When C₆H₂₄B₂CrN₂ (space group C2/c) is calculated with r2SCAN+rVV10, the elastic constant C46 is 1.8 GPa.
We ran r2SCAN meta-GGA on MgAlF5 (space group C2/c) and found that its elastic constant C44 is 20.5 GPa, its elastic constant C55 is 84.4 GPa, its elastic constant C66 is 31.4 GPa, its elastic constant C15 is 64.2 GPa, its elastic constant C25 is -18.6 GPa and its elastic constant C35 is -13.8 GPa.
We ran r2SCAN+U on trigonal Mn₃B₇O₁₃F boracite and found that its elastic constant C11 is 282 GPa, its elastic constant C12 is 100 GPa, its elastic constant C13 is 78.6 GPa, its elastic constant C33 is 199 GPa, its elastic constant C44 is 82.8 GPa and its elastic constant C14 is -11.0 GPa.
We ran r2SCAN meta-GGA on Na₃H₅Se₄O₁₆ (space group P1̄) and found that its elastic constant C45 is 1.2 GPa, its elastic constant C46 is 1.9 GPa and its elastic constant C56 is 2.4 GPa.
We ran r2SCAN meta-GGA on RuAgZn (space group P4/nmm) and found that its elastic constant C11 is 294 GPa, its elastic constant C12 is 69.1 GPa, its elastic constant C13 is 114 GPa, its elastic constant C33 is 168 GPa, its elastic constant C44 is 67.2 GPa and its elastic constant C66 is 64.1 GPa.
When Ti6TaMo2 (space group C2/m) is calculated with r2SCAN meta-GGA, the elastic constant C46 is 6.6 GPa.
We ran r2SCAN+U+rVV10 on HgCoF₂ (space group R3̄m) (remark: elastically unstable) and found that its elastic constant C11 is 81.3 GPa, its elastic constant C12 is 29.6 GPa, its elastic constant C13 is 7.6 GPa, its elastic constant C33 is 33.8 GPa, its elastic constant C44 is -3.1 GPa and its elastic constant C14 is 0.0 GPa.
We ran r2SCAN meta-GGA on Sc₁₂Co₆Sb (space group Im3̄) and found that its elastic constant C11 is 126 GPa, its elastic constant C12 is 54.6 GPa and its elastic constant C44 is 43.3 GPa.
We ran r2SCAN meta-GGA on SrPd(PO4)2 (space group C2/c) and found that its elastic constant C44 is 59.2 GPa, its elastic constant C55 is 36.9 GPa, its elastic constant C66 is 52.4 GPa, its elastic constant C15 is 13.5 GPa, its elastic constant C25 is 11.6 GPa and its elastic constant C35 is 11.7 GPa.
We ran r2SCAN meta-GGA on Ca₄Ni₃(CN)₂C (space group C2/m) and found that its elastic constant C11 is 157 GPa, its elastic constant C12 is 36.9 GPa, its elastic constant C13 is 86.3 GPa, its elastic constant C22 is 176 GPa, its elastic constant C23 is 35.3 GPa and its elastic constant C33 is 118 GPa.
When RhAuIn2 (space group P4/mmm) is calculated with r2SCAN meta-GGA, the elastic constant C11 is 150 GPa, the elastic constant C12 is 118 GPa, the elastic constant C13 is 119 GPa, the elastic constant C33 is 134 GPa, the elastic constant C44 is 21.4 GPa and the elastic constant C66 is 39.2 GPa.
When Sr₂La₂MgMnO₈ (space group C2/m) is calculated with r2SCAN+U, the elastic constant C11 is 248 GPa, the elastic constant C12 is 89.9 GPa, the elastic constant C13 is 90.3 GPa, the elastic constant C22 is 264 GPa, the elastic constant C23 is 69.2 GPa and the elastic constant C33 is 261 GPa.
We ran r2SCAN meta-GGA on LaCoGa₆ (space group P4/mmm) and found that its elastic constant C11 is 157 GPa, its elastic constant C12 is 53.2 GPa, its elastic constant C13 is 65.2 GPa, its elastic constant C33 is 150 GPa, its elastic constant C44 is 39.3 GPa and its elastic constant C66 is 46.3 GPa.
When Fe₈Co₂Ge (space group C2/m) is calculated with r2SCAN meta-GGA, the elastic constant C44 is 123 GPa, the elastic constant C55 is 110 GPa, the elastic constant C66 is 125 GPa, the elastic constant C15 is 42.2 GPa, the elastic constant C25 is 6.4 GPa and the elastic constant C35 is -35.8 GPa.
We ran r2SCAN meta-GGA on Ba₂Cu₃VS₆ (space group C2/c) and found that its elastic constant C46 is -2.7 GPa.
When C₁₀H₇N₃O₅Zn (space group Cc) is calculated with r2SCAN+rVV10, the elastic constant C11 is 99.7 GPa, the elastic constant C12 is 23.9 GPa, the elastic constant C13 is 51.9 GPa, the elastic constant C22 is 20.6 GPa, the elastic constant C23 is 19.9 GPa and the elastic constant C33 is 99.5 GPa.
When La2MgIn8 (space group P4/mmm) is calculated with r2SCAN meta-GGA, the elastic constant C11 is 81.8 GPa, the elastic constant C12 is 24.5 GPa, the elastic constant C13 is 39.7 GPa, the elastic constant C33 is 80.9 GPa, the elastic constant C44 is 29.8 GPa and the elastic constant C66 is 21.0 GPa.
We ran r2SCAN meta-GGA on Y₆AsP₅ (space group C2/m) and found that its elastic constant C11 is 168 GPa, its elastic constant C12 is 42.6 GPa, its elastic constant C13 is 54.4 GPa, its elastic constant C22 is 168 GPa, its elastic constant C23 is 54.6 GPa and its elastic constant C33 is 155 GPa.
We ran r2SCAN meta-GGA on Mg₂Ag₃Ga (space group P2/m) and found that its elastic constant C44 is 38.4 GPa, its elastic constant C55 is 12.7 GPa, its elastic constant C66 is 53.7 GPa, its elastic constant C15 is -0.8 GPa, its elastic constant C25 is 0.1 GPa and its elastic constant C35 is 0.0 GPa.
When ordered In₀.₇₅Ga₀.₂₅Sb (space group P4̄3m) is calculated with r2SCAN+rVV10, the elastic constant C11 is 69.8 GPa, the elastic constant C12 is 36.7 GPa and the elastic constant C44 is 31.9 GPa.
When Ag₂PdCr₂O₆ (space group C2/m) is calculated with r2SCAN+U, the elastic constant C46 is -0.8 GPa.
When (NH₄)₂C₂O₄·H₂O (space group P2₁2₁2) is calculated with r2SCAN+rVV10, the elastic constant C44 is 12.3 GPa, the elastic constant C55 is 11.5 GPa and the elastic constant C66 is 16.5 GPa.
When ZrTeSe₄ (space group P2/m) is calculated with r2SCAN+rVV10, the elastic constant C11 is 31.1 GPa, the elastic constant C12 is 11.7 GPa, the elastic constant C13 is 12.0 GPa, the elastic constant C22 is 103 GPa, the elastic constant C23 is 23.7 GPa and the elastic constant C33 is 108 GPa.
We ran r2SCAN meta-GGA on GdNi₉In₂ (space group P4/mbm) and found that its elastic constant C11 is 260 GPa, its elastic constant C12 is 108 GPa, its elastic constant C13 is 108 GPa, its elastic constant C33 is 229 GPa, its elastic constant C44 is 59.6 GPa and its elastic constant C66 is 87.1 GPa.
When Bi₂CoGaO₆ (space group Cm) is calculated with r2SCAN+U, the elastic constant C46 is -6.4 GPa.
When Hf₂CoZn (space group P4/mmm) is calculated with r2SCAN meta-GGA, the elastic constant C11 is 195 GPa, the elastic constant C12 is 102 GPa, the elastic constant C13 is 108 GPa, the elastic constant C33 is 184 GPa, the elastic constant C44 is 81.9 GPa and the elastic constant C66 is 72.0 GPa.
When ordered Sn₀.₅Ge₀.₅F₃ (space group C2/c) is calculated with r2SCAN meta-GGA, the elastic constant C11 is 60.1 GPa, the elastic constant C12 is 2.9 GPa, the elastic constant C13 is 8.8 GPa, the elastic constant C22 is 44.7 GPa, the elastic constant C23 is 16.6 GPa and the elastic constant C33 is 46.4 GPa.
We ran r2SCAN meta-GGA on Heusler Co2TiSn (space group Fm-3m) and found that its elastic constant C11 is 260 GPa, its elastic constant C12 is 129 GPa and its elastic constant C44 is 115 GPa.
When Zr₃NiAl₂C (space group Fd3̄m) is calculated with r2SCAN meta-GGA, the elastic constant C11 is 295 GPa, the elastic constant C12 is 85.6 GPa and the elastic constant C44 is 109 GPa.
We ran r2SCAN+rVV10 on C12H16CuN2O8 (space group P-1) and found that its elastic constant C45 is 2.1 GPa, its elastic constant C46 is -1.2 GPa and its elastic constant C56 is -4.8 GPa.
When CsLiLa₂O₄ (space group Cmcm) is calculated with r2SCAN meta-GGA, the elastic constant C11 is 158 GPa, the elastic constant C12 is 44.6 GPa, the elastic constant C13 is 45.9 GPa, the elastic constant C22 is 122 GPa, the elastic constant C23 is 59.4 GPa and the elastic constant C33 is 130 GPa.
When Sr₂GeSe₂S₂ (space group P2₁/m) is calculated with r2SCAN+rVV10, the elastic constant C11 is 71.1 GPa, the elastic constant C12 is 22.5 GPa, the elastic constant C13 is 26.6 GPa, the elastic constant C22 is 71.0 GPa, the elastic constant C23 is 19.0 GPa and the elastic constant C33 is 72.3 GPa.